{"compound": "orthorhombic ScPtGe", "space_group": "Pnma, no. 62", "system": "(001) facet, 7.4 Å thin film", "method": "WC", "E_vac − EF [eV]": 3.24}
{"compound": "tetragonal BaRh2B2", "space_group": "I4/mmm, no. 139", "system": "(101) facet, 3.7 Å thin film", "method": "r2SCAN meta-GGA", "E_vac − EF [eV]": 4.05}
{"compound": "tetragonal TiNbWAl", "space_group": "P4mm, no. 99", "system": "(110) facet, 4.6 Å thin film", "method": "TM", "E_vac − EF [eV]": 4.70}
{"compound": "Sc4RhGa3", "space_group": "P4/mmm", "system": "(110) surface, 11.6 Å film", "method": "MS0", "E_vac − EF [eV]": 3.96}
{"compound": "CaFeC", "system": "(100) film, about 12 Å thick (on the ordered crystal's own axes), with Cd for the outermost Ca", "method": "DFT (PBEsol)", "E_vac − EF [eV]": 4.36}
{"compound": "tetragonal Co4NiIn5", "space_group": "P4/mmm, no. 123", "system": "(110) facet, 4.4 Å thin film", "method": "DFT (PBEsol)", "E_vac − EF [eV]": 4.30}
{"compound": "SrIn2Bi", "space_group": "Pmmn", "system": "(100) surface, 9.7 Å film", "method": "HSE06 hybrid DFT", "E_vac − EF [eV]": 3.52}
{"compound": "monoclinic Y5HfN6", "space_group": "C2/m, no. 12", "system": "(010) facet, 5.1 Å thin film", "method": "HSE12s", "E_vac − EF [eV]": 2.23}